CeAuSn (space group P63mc) / r²SCAN / largest spin magnetic moment in an atom-centered sphere: 1.04 μB / energy difference E_non-AM − EAM between the most stable non-altermagnetic and altermagnetic orders: -13 meV per magnetic atom
Fe2TaIn (space group Fm-3m) / r²SCAN / elastic modulus c11: 238 GPa / elastic modulus c12: 110 GPa / elastic modulus c44: 112 GPa
Mn (space group #12) / r²SCAN / elastic modulus c46: 11.9 GPa
C5H4MgN2O5 (space group #4) / r2SCAN+rVV10 / modulus of rigidity: 16.3 GPa / Young's modulus E: 42.9 GPa / Poisson's ratio (μ): 0.31 / density: 1.97 g/cc / bulk modulus (K): 35.3 GPa / universal anisotropy: 2.6
Ga2Co2CaB (space group #123) / r²SCAN / incompressibility: 116 GPa
NiTlSbS3 (space group #11) / r2SCAN+rVV10 / absolute value of the spin moment μS at the Ni site (SOC included): 0.97 μB
InPd2Mg2 (space group #127) / r²SCAN / Mg-site Vzz: 1.12 ×10²¹ V/m² / magnesium electric field gradient (EFG) asymmetry parameter: 0.35 / abs(CQ) for Mg: 5.37 MHz / Mg NQR frequency ν_NQR (highest line): 1.57 MHz / Pd-site Vzz: 1.23 ×10²¹ V/m² / palladium electric field gradient (EFG) asymmetry parameter: 0.45
VFeNiAl (space group F-43m) / r²SCAN / volume: 11.8 Å3/atom